With DFT-PBEsol, we obtain for HfPtPdAg [I-4m2] an elastic tensor component C<sub>13</sub> of 163.6 GPa, an elastic tensor component C<sub>33</sub> of 291.8 GPa, an elastic tensor component C<sub>44</sub> of 104.6 GPa, a ν (Hill average) of 0.320, a longitudinal acoustic velocity (polycrystalline average) of 4.484 km/s and a transverse elastic wave velocity in the polycrystal of 2.306 km/s.

With DD-RSH-CAM, we obtain for zincblende MgS a calculated minimum direct band gap of 5.376 eV.

With DFT-PBEsol, we obtain for HfNiCuIn [F-43m] (remark: without LO-TO splitting) a highest-frequency Γ mode without LO–TO splitting of 183 cm⁻¹.

With PBEsol+DMFT, we obtain for δ-Ni<sub>2</sub>Al<sub>3</sub> a maximum long-time d-shell magnetic moment in the paramagnetic phase of 0.006 μ_B, a largest unscreened (instantaneous) d-shell local moment of 0.939 μ_B and a ratio of the quasiparticle effective mass to the band mass of 1.100.